Simulation summary

SrRuO3 [Imma] was studied in SevenNet-l3i5 (machine-learned potential), where its formation energy equals -1.76 eV/atom.
Within vdW-DF3-opt2, an ultrathin sheet of Ge₂SnF₈ [C2/m] (number of layers: 1) (remark: doubtful: it includes the strain energy of another functional's geometry) is found to have a formation energy of -2.27 eV/atom.
Within MACE-MPA-0 (machine-learned potential), Zr2TiSe6 [C2/m] (remark: doubtful: it includes the strain energy of another functional's geometry) is found to have a formation energy of -1.24 eV/atom.
ordered Ba₀.₂₅Sr₀.₇₅O₂ [Pmm2] was studied in AM05 (remark: doubtful: it includes the strain energy of another functional's geometry), where its formation energy equals -1.83 eV/atom.
Within DFT (PBEsol), HfWTi2O8 [P-4m2] is found to have a formation energy of -2.87 eV/atom.
MnS₂O₆F₂ [P-3] was studied in rVV10, where its formation energy equals -1.56 eV/atom.
Within DFT-LDA, Na2ZnSnS4 [I-42m] is found to have a formation energy of -0.86 eV/atom.
SiTe₂ [P4₁2₁2] was studied in SCAN+rVV10 (remark: doubtful: it includes the strain energy of another functional's geometry), where its formation energy equals 0.05 eV/atom.
Ni₃Co₃GeSi₅ [Pmm2] was studied in DFT (PBEsol), where its formation energy equals -0.48 eV/atom.
Within r2SCAN meta-GGA, NiCo₅Rh [R3m] is found to have a formation energy of 0.03 eV/atom.
Within HSE06 hybrid DFT, CoMoGe₄ [Pmc2₁] (remark: doubtful: it includes the strain energy of another functional's geometry) is found to have a formation energy of 0.04 eV/atom.
Within PET-OMAD-S (machine-learned potential), Ga₂In₃P₄Sb [R3m] is found to have a formation energy of -0.17 eV/atom.
Within HSE06 hybrid DFT, WFr₂OCl₅ [I4mm] (remark: doubtful: it includes the strain energy of another functional's geometry) is found to have a formation energy of -1.63 eV/atom.
CuClI [P-1] was studied in r2SCAN meta-GGA (remark: doubtful: it includes the strain energy of another functional's geometry), where its formation energy equals -0.50 eV/atom.
Zn₄Rh₅Si [P4/mmm] was studied in PET-MAD-S 1.6 (machine-learned potential), where its formation energy equals -0.58 eV/atom.
Within r2SCAN meta-GGA, Ga2Al2B3As7 [I-4m2] is found to have a formation energy of -0.16 eV/atom.